Q: What does DFT (r2SCAN) give for an O vacancy with added N near the interface of amorphous SiO2 on amorphous InGaZnO4 (2.2 Å into the amorphous InGaZnO4 from interface 1) (remark: one site in one model; a lower structure may be missing; not checked against measurements)?
A: The binding energy (positive if bound) relative to a free N atom (Fermi level at the CBM of amorphous InGaZnO4) is 4.42 eV.